Simulation summary

* GaN, B-P pair (BGa–PN), charge 0: r²SCAN average net Bader charge of 2 gallium atoms at a distance of 3.8 Å from the defect centre 1.60 e
* amorphous InGaZnO4 with 6.9 OH per nm², surface Ga atom (bonded to 3 O, and to O of the adsorbate; 1.3 Å below the adsorbate-free surface's top heavy atom) beside reacted hexafluoroacetylacetone (enol) (split into C5HF6O2 (on Ga) and H (on O)), coverage 0.86 per nm²: r2SCAN on r2SCAN+rVV10 geometries (remark: one small patch, and a learned potential made the glass; the surface is metastable, as it has a lower form; other products may be lower) Ga Bader charge (ground state) 1.92 e, Bader charge on Ga in the core-hole state, including the charge of the hole 2.31 e
* GaAs, Si-H pair (Si(As)–H(i)), charge 0, atom: Ga with 1 Si at 2.38 Å and 3 As at 2.46 Å, 2.4 Å from the defect: r²SCAN net Bader charge on Ga in the ground state 0.51 e, defect-induced change in the Bader charge on gallium -0.16 e
* monoclinic Ga2O3, P atom occupying a Ga lattice site (PGa), charge +2, on the Ga site with 4 O at 1.84 to 1.87 Å, atom: Ga with 6 O at 1.90 to 2.42 Å, 3.6 Å from the defect: r²SCAN net Bader charge on Ga in the ground state 1.99 e, defect-induced change in the Bader charge on gallium -0.01 e